Q: What does DFT-r2SCAN give for the (101) surface plane of MnSi₂ (manganese disilicide) (I4/mmm)?
A: The surface energy σ is 1.83 J/m^2.

Q: What does DFT-r2SCAN give for the (111) surface plane of cobalt germanide (Co₇Ge) (C2/m)?
A: The surface energy σ is 2.07 J/m^2.

Task: estimate the DFT-r2SCAN result for the Au₂GeP₃(100) surface (Pc).
Answer: surface energy σ 0.54 J/m^2

Q: What does DFT-r2SCAN give for the Li₂Ba₂AsP(010) surface (Pmmn)?
A: The surface energy σ is 0.67 J/m^2.

Task: estimate the r²SCAN+rVV10 result for the chalcopyrite-ordered InGaAs₂(102) surface.
Answer: surface energy σ 0.76 J/m^2

Task: estimate the DFT-r2SCAN result for the (103) surface of KPt3Ga4 (P4/mmm).
Answer: surface energy σ 0.75 J/m^2

Q: What does DFT-r2SCAN give for the (100) surface plane of magnesium zinc titanium sulfide (Mg₁₁Zn₄TiS₁₆) (I-42m)?
A: The surface energy σ is 0.90 J/m^2.

Task: estimate the DFT-r2SCAN result for the (10-13) surface plane of manganese nickel silicide (Mn₂Ni₃Si) (P6₃/mmc).
Answer: surface energy σ 2.19 J/m^2